Simulation summary

crystal & symmetry & system & method & result \\
\hline
Pt4In7Fe & Fd-3m & far pair & PBEsol+DMFT & largest paramagnetic-state d-shell local moment at long times 2.874 μ_B; maximum instantaneous local moment of a d shell 2.971 μ_B \\
CoNi2Cu & R-3m & (11-20) surface, 4.9 Å film & r2SCAN+rVV10 & theoretical band gap 0.00 eV \\
IrRuCaSi$_{2}$ & I$\bar{4}$m2 & - & r²SCAN & theoretical band gap 0.00 eV \\
Ir$_{3}$Mo & P6$_{3}$/mmc & (0001) slab, 8.7 Å slab & r2SCAN+SOC & average DOS within approximately ±0.2 eV of the Fermi level 0.709 states/eV per atom \\